{"formula": "ferroelectric LiTaO3", "sg": "R3c", "case": "+2.4% biaxial strain in the (0001) plane", "xc": "PBEsol", "energy relative to the unstrained cell [meV/atom]": 8.236, "mean in-plane stress, positive in tension [GPa]": 5.040}
{"formula": "ordered Hf0.5Zr0.5S2", "case": "isolated sheet, in-plane ε_xx = ε_yy = -1%", "xc": "PBEsol", "mean distance to the nearest neighbour [Å]": 2.529, "height between the outermost atoms [Å]": 2.941, "shortest distance from S to its first shell of neighbours [Å]": 2.523, "longest distance from S to its first shell of neighbours [Å]": 2.542}
{"formula": "In2NP", "sg": "P3m1", "xc": "PBEsol", "formation energy [eV/atom]": 0.1}
{"formula": "Ru2PtNi", "sg": "P3m1", "case": "-0.5% (0001) biaxial strain", "xc": "r2SCAN", "lattice constant a [Å]": 2.695, "lattice constant c [Å]": 8.471, "density [g/cm³]": 14.21, "mean distance to the nearest neighbour [Å]": 2.566, "shortest distance from Pt to its first shell of neighbours [Å]": 2.641, "longest distance from Pt to its first shell of neighbours [Å]": 2.776}
{"formula": "ordered Hg0.2Zn0.8S", "sg": "R3m", "xc": "PBEsol", "lattice constant a [Å]": 3.846, "lattice constant c [Å]": 47.70, "density [g/cm³]": 5.074, "mean distance to the nearest neighbour [Å]": 2.336}
{"formula": "PtIr3GeSi3", "sg": "Pm", "case": "under uniaxial strain of +1.6% in the [010] direction", "xc": "MACE-MPA-0 (machine-learned potential)", "volume [Å³/atom]": 15}
{"formula": "CsLaMoO5", "sg": "P4/nmm", "xc": "HSE06@PBE", "calculated smallest direct gap [eV]": 4.995}
{"formula": "Cs2RbBiF6", "sg": "Fm-3m", "case": "constrained to the Cs2RbYF6 lattice", "xc": "PET-MAD-S 1.6 (machine-learned potential)", "lowest optical phonon at the zone centre (negative if imaginary) [cm⁻¹]": -88.37}